Simulation summary

* Hf at the Σ9 (221)[1-10] symmetric tilt grain boundary in fcc Cu, one solute atom per 0.77 nm²: r2SCAN (remark: only its sign was checked against measurements) change in Griffith work of interfacial separation per solute atom (Rice-Wang, negative if embrittling), solute kept at the site where cleavage finds it 0.62 eV, solute-induced change in work of separation, without solute migration to a more stable surface site 0.13 J m⁻²